Computed values

[r2SCAN] zinc-blende aluminium phosphide in F-43m, cubic: bulk elastic modulus = 91 GPa [measured: bulk modulus = 95 GPa]
[r2SCAN] Hf2TaSi2, (100) film, about 14 Å thick (on the ordered crystal's own axes): density of states N(E) averaged over approximately EF ± 0.2 eV = 0.622 states/eV per atom
[PBEsol] ordered Hf3Nb3Sn1.5Si0.5 in R-3, rhombohedral: ΔEf = -0.28 eV atom⁻¹
[r2SCAN] Ti3IrO in Cmcm, orthorhombic, ruthenium-on-iridium substitution, substitution level 1/6: cell parameter a = 2.995 angstrom, b = 10.84 angstrom, c lattice constant = 8.258 angstrom, average distance from the dopant site to its 8 nearest neighbors = 2.634 angstrom, per-atom volume change ΔV/V0 = -0.105 %
[r2SCAN] Pb3SnO6 in R-3, (11-20) surface, 5.9 Å film: E_surf = 0.57 J/m^2
[SG4] Ge2PtS2Te2, two-dimensional (2D) nanosheet: conduction band minimum below the vacuum level = 4.84 eV
[WC] ordered Mg0.5Zn0.5Se in Pmc21, orthorhombic: CBM effective mass = 0.14 m_0
[PBEsol] Co4Ni4CuRu5 in Pm: cell volume per atom = 11.7 Å3/atom